Calculated properties

| Crystal | Space group | Case | Functional | Remark | Result |
|---|---|---|---|---|---|
| trigonal PtSeTe(11-20) surface | P3m1, trigonal | 9.8-Å-thick slab | GGA-PBE | - | electronic DOS in a window of about ±0.2 eV centered on the Fermi energy 0.300 states/eV per atom |
| bcc In(0 0 1) surface | - | 9.5-Å-thick slab | GGA-PBEsol | - | electronic DOS in a window of about ±0.2 eV centered on the Fermi energy 0.453 states/eV per atom |
| hexagonal ZrN(10-10) surface | P6_3/mmc, hexagonal | 11.0-Å-thick slab | r²SCAN | - | electronic DOS in a window of about ±0.2 eV centered on the Fermi energy 0.332 states/eV per atom |
| rhombohedral TiNbC2(11-20) surface | R-3m, rhombohedral | 6.2-Å-thick slab | GGA-PBEsol | - | electronic DOS in a window of about ±0.2 eV centered on the Fermi energy 0.573 states/eV per atom |
| Au | Fm-3m | (110) surface, 13.0 Å film | PBEsol+D3(BJ) | - | electronic DOS in a window of about ±0.2 eV centered on the Fermi energy 0.239 states/eV per atom |
| NbW2Mo | Cmm2 | (010) surface, 6.7 Å film | revPBE | - | electronic DOS in a window of about ±0.2 eV centered on the Fermi energy 0.950 states/eV per atom |
| AuIn2 | - | slab model of the (111) surface, around 11 angstroms thick, outermost indium swapped out for aluminum | r²SCAN | - | electronic DOS in a window of about ±0.2 eV centered on the Fermi energy 0.389 states/eV per atom |
| Ta2PdS6 | C2/m | - | PBE+D3(BJ) | - | electronic DOS in a window of about ±0.2 eV centered on the Fermi energy 0.140 states/eV per atom |
| face-centered cubic Rh(1 1 1) surface | - | 4.4-Å-thick slab | GGA-PBEsol | - | electronic DOS in a window of about ±0.2 eV centered on the Fermi energy 1.862 states/eV per atom |
| Mg3Lu | Pm-3m | (111) surface, 7.8 Å film | GGA-PBE | - | electronic DOS in a window of about ±0.2 eV centered on the Fermi energy 0.838 states/eV per atom |
| ε-Cu3Sn(1 0 0) surface | Pmmn, orthorhombic | 6.4-Å-thick slab | GGA-PBEsol | doubtful | electronic DOS in a window of about ±0.2 eV centered on the Fermi energy 0.392 states/eV per atom |
| Al | Fm-3m | - | GGA-PBE | - | electronic DOS in a window of about ±0.2 eV centered on the Fermi energy 0.389 states/eV per atom; ⟨v_F⟩ 14.97 10⁵ m/s |
| tetragonal WSi2 | I4/mmm, tetragonal | - | AM05 | - | electronic DOS in a window of about ±0.2 eV centered on the Fermi energy 0.084 states/eV per atom |
| PtNi3 | - | slab model of the (111) surface, around 8 angstroms thick, outermost platinum swapped out for manganese | GGA-PBEsol | - | electronic DOS in a window of about ±0.2 eV centered on the Fermi energy 1.330 states/eV per atom; electron spin polarization in an energy window around E_F -71.25 %; maximum spin magnetic moment on a single atom 3.797 μ_B |
| RuNi2Si6 | Immm | (001) surface, 11.6 Å film | GGA-PBEsol | - | electronic DOS in a window of about ±0.2 eV centered on the Fermi energy 0.397 states/eV per atom |
| TiMo | P21/m | (001) surface, 5.1 Å film | GGA-PBEsol | - | electronic DOS in a window of about ±0.2 eV centered on the Fermi energy 1.841 states/eV per atom |
| WMoTe4 | Pmn21 | sheet, 2 layers | DFT-LDA | - | electronic DOS in a window of about ±0.2 eV centered on the Fermi energy 0.255 states/eV per atom |
| fct CoPt(1 1 0) surface | - | 7.5-Å-thick slab | GGA-PBEsol | - | electronic DOS in a window of about ±0.2 eV centered on the Fermi energy 1.459 states/eV per atom; electron spin polarization in an energy window around E_F -63.84 %; maximum spin magnetic moment on a single atom 1.984 μ_B |
| AuNiSn | - | (001) film, about 12 Å thick, with Pb for the outermost Sn | DFT-LDA | doubtful | electronic DOS in a window of about ±0.2 eV centered on the Fermi energy 0.645 states/eV per atom |
| B2 LiPd(1 1 0) surface | - | 10.4-Å-thick slab | revPBE | - | electronic DOS in a window of about ±0.2 eV centered on the Fermi energy 0.338 states/eV per atom |
| cubic MoNiSi(1 1 0) surface | F-43m, cubic | 9.9-Å-thick slab | GGA-PBE | - | electronic DOS in a window of about ±0.2 eV centered on the Fermi energy 1.087 states/eV per atom; electron spin polarization in an energy window around E_F 43.78 %; maximum spin magnetic moment on a single atom 0.887 μ_B |
| SiWO4 | Cmmm | (100) surface, 12.7 Å film | GGA-PBE | - | electronic DOS in a window of about ±0.2 eV centered on the Fermi energy 0.124 states/eV per atom |
| trigonal VSSe | P3m1, trigonal | two-dimensional structure, layer count 1 | PBE+D3(BJ) | doubtful | electronic DOS in a window of about ±0.2 eV centered on the Fermi energy 0.881 states/eV per atom |
| C54 TiGe2(0 0 1) surface | - | 11.0-Å-thick slab | GGA-PBE | - | electronic DOS in a window of about ±0.2 eV centered on the Fermi energy 0.756 states/eV per atom |